We ran EAM (force field) on Pt3Ni in P4/mmm (+1.6% uniaxial strain along [001]) and found that its average volume per atom is 13.9 Å3/atom.
When ordered Zr0.75Ti0.25Se2 in P-43m is calculated with DFT (LDA), the E_form is -1.10 eV per atom.
When C5OsSe5 in C2/c (on the lattice of C5FeSe5) is calculated with DFT-r2SCAN, the average electron effective mass is 1.87 m₀.
When Ti2AuAg in I4/mmm is calculated with AM05, the density of electronic states g(E) within roughly 0.2 eV on either side of the Fermi level is 1.317 states/eV per atom and the mean Fermi speed is 3.722 10⁵ m/s.